DFT results

[HSE06] Ga1 In5 N6 in P3m1, -1% [0001] uniaxial strain: calculated E_gap = 0.78 eV
[PET-OMat-S (machine-learned potential)] Mo1 O6 Re1 in P4/mmm, +2.4% (001) biaxial strain: total energy per atom referenced to zero strain = 27.37 meV atom⁻¹, average in-plane normal stress (+ tensile, − compressive) = 12.37 GPa
[MACE-MPA-0 (machine-learned potential)] CoCuIn3 in P3m1, +2% biaxial strain in the (11-20) plane: total energy per atom referenced to zero strain = 6.322 meV atom⁻¹, average in-plane normal stress (+ tensile, − compressive) = 2.566 GPa
[PET-MAD-S 1.6 (machine-learned potential)] Al1 In1 Sb2 in P-4m2, +1% [100] uniaxial strain: atomic volume = 32.3 Å^3/atom
[PBEsol] Hf1 N2 W1 in P-6m2, -2.4% [0001] uniaxial strain: average DOS within approximately ±0.2 eV of the Fermi level = 0.379 states/eV per atom
[r2SCAN] As1 Ga3 O12 P2 in C2, +0.8% (001) biaxial strain (remark: doubtful): direction-averaged hole mass mh (harmonic mean) = 3.688 m₀
[PBE] Mg3SSeTe in P3m1, at 2 GPa: (V − V0)/V0 = -4.183 %
[PBE] C1 Co4 Tm1 in P6/mmm: lattice parameter along the a axis = 4.965 angstrom, cell length c = 6.666 angstrom
[PBEsol] In1 Se1, two-dimensional structure, uniaxial strain εyy = +1.2%, y in-plane and ⊥ shortest lattice vector: IP = 5.96 eV
[SevenNet-l3i5 (machine-learned potential)] Heusler TiRu2Al in Fm-3m: E_form = -0.78 eV atom⁻¹
[SCAN] Al1 Ga1 In2 S6 in P-6m2 (remark: doubtful: it includes the strain energy of another functional's geometry): E_form = -0.77 eV atom⁻¹
[PBE] InAl3P4 in P3m1, +1% biaxial strain in the (11-20) plane: direction-averaged hole mass mh (harmonic mean) = 0.355 m₀, total energy per atom referenced to zero strain = 2.050 meV atom⁻¹, average in-plane normal stress (+ tensile, − compressive) = 1.536 GPa
[PBE] Au4Al5Zn3 in P-42m: atomic volume = 18.7 Å^3/atom
[LDA] Al3 Ga1 Se6 in R3: E_form = -0.73 eV atom⁻¹
[PBEsol] Cr3 Mo1 O12 in Pmm2: ρ_calc = 3.359 g/cm³, mean nearest-neighbour (NN) spacing = 1.684 angstrom, lattice parameter along the a axis = 4.939 angstrom, lattice parameter b = 9.883 angstrom, cell length c = 4.497 angstrom, mean Cr-site bond distance (CN = 5) = 1.733 angstrom
[PBE] Mo1 Te8 V2 W1 in P3m1, -0.5% (0001) biaxial strain: average DOS within approximately ±0.4 eV of the Fermi level = 0.291 states/eV per atom, spin polarization near the Fermi level = -17.57 %, largest local spin magnetic moment μ_spin = 1.232 Bohr magnetons
[PBEsol] Ge3 Si1 Sn4 in P3m1, +1.5% (0001) biaxial strain: lattice parameter along the a axis = 4.350 angstrom, cell length c = 14.04 angstrom, ρ_calc = 5.204 g/cm³, mean nearest-neighbour (NN) spacing = 2.580 angstrom, shortest Ge nearest-neighbour distance = 2.464 angstrom, maximum first-shell bond length around germanium = 2.659 angstrom
[EAM (force field)] Fe7Co5Ni2 in P2/m, -2% uniaxial strain along [001]: total energy per atom referenced to zero strain = 1.008 meV atom⁻¹, uniaxial stress σ (positive in tension) = -1.410 GPa
[PET-OMat-S (machine-learned potential)] Fe1 Sb1 in P6_3/mmc: atomic volume = 17.5 Å^3/atom
[SevenNet-l3i5 (machine-learned potential)] Al1 Ti1 in P-6m2: atomic volume = 16.6 Å^3/atom
[rev-vdW-DF2] double perovskite Sr2AlTaO6 in Fm-3m: calculated E_gap = 3.63 eV
[MACE-MPA-0 (machine-learned potential)] CsCl-type LiAg in Pm-3m: E_form = -0.23 eV atom⁻¹
[PET-MAD-S 1.6 (machine-learned potential)] Al2 In1 N4 Sc1 in P1, P1-ordered, unlike-pair fraction 56%: E_form = -1.28 eV atom⁻¹
[MACE-MPA-0 (machine-learned potential)] Fe1 Ge2 La1 Pt1 in I-4m2: Hill-averaged shear modulus GH = 46.60 GPa, E_VRH = 118.5 GPa, elastic tensor component C11 = 155.3 GPa, elastic tensor component C12 = 31.61 GPa, elastic tensor component C13 = 69.43 GPa, elastic tensor component C33 = 129.6 GPa